First-principles data

In4Al3P6Sb (P1, no. 1), Ge atom occupying a P lattice site (site 1 of 6), on 1 of 12 sublattice sites by DFT-r2SCAN → ΔE_sub 1.87 eV
MoSi3C4 (Cm), (010) surface, 7.7 Å film by HISS → DOS near EF (about ±0.2 eV) 0.156 states/eV per atom
Cu2ZnGeTe4 (I-4, no. 82), S atom occupying a Te lattice site, on 1 of 16 sublattice sites by PET-MAD-S 1.6 (machine-learned potential) → ΔE_sub -0.38 eV
germanium monophosphide (R-3m, no. 166), two-dimensional crystal, 3-layer-thick film by DFT (LDA) → electron affinity 4.80 eV
Zr7C2N5 (P-1), neutral Zr vacancy (next to 6 N), 28-atom cell, from the pure elements by PET-OMat-S (machine-learned potential) → formation energy E_f 3.36 eV
CaCu2AlS4 (I-42m, no. 121), Cd atom occupying an Al lattice site, on 1 of 4 sublattice sites by rMS-RPBEl (remark: doubtful: it includes the strain energy of another functional's geometry) → ΔE_sub 2.55 eV
Rb2PdF3Br (Amm2), (110) surface, 9.0 Å film by DFT-r2SCAN (remark: doubtful: the cells may differ in a second way, such as a distortion that only some of them made, so their differences needn't come from the stated change) → γ_surf 0.27 J m⁻²
Ba2ScHfO6 (Fm-3m), neutral Sc interstitial, 30-atom cell, from the pure elements by SevenNet-0 (machine-learned potential) → formation energy E_f -5.92 eV
MoPt3 (Pmmm, no. 47), (110) facet, film thickness 9.0 Å by DFT-PBEsol → DOS near EF (about ±0.2 eV) 0.914 states/eV per atom
NiSnSb (R-3m), (0001) surface, 7.0 Å film by DFT-HSE06 → calculated Eg 0.00 eV
NaAuPbTe2 (P-1), Ag substituting for Pb, 1 in 6 by DFT-r2SCAN → ΔE_sub 1.60 eV
BaCaRh6Ge4 (P6/mmm) by DFT-PBEsol → atomic volume 17.3 Å^3/atom